Calculated properties

When Cl<sub>S</sub> in 2H-MoS<sub>2</sub> (total magnetic moment 0 μB for q = +1 and 1 μB for q = 0) is calculated with HISS (remark: such barriers missed their lab check, and real ones can be far lower), the classical hole trapping barrier from configuration-coordinate potential energy curves, defect charge 0 before capture is 0.11 eV.